When AlInP₂ [I-42d] is calculated with PBE+D3, the formation energy from the elements is -0.39 eV per atom.